Calculated properties

## ZrPtSi (Pnma, #62)
r²SCAN results
density: 10.64 g/cm^3
E<sub>compound</sub> − E<sub>competing</sub> phases: -119 meV atom⁻¹
E<sub>coh</sub>: 6.57 eV atom⁻¹
density of states at the Fermi energy: 0.08 per eV per atom

## trirhenium nonaiodide (ReI<sub>3</sub>) (Pmmn, #59)
r²SCAN+rVV10 results
density: 6.95 g/cm^3
E<sub>compound</sub> − E<sub>competing</sub> phases: 154 meV atom⁻¹
E<sub>coh</sub>: 3.01 eV atom⁻¹
lab value: ReI3 (phase not stated): density 6.37 g/cm³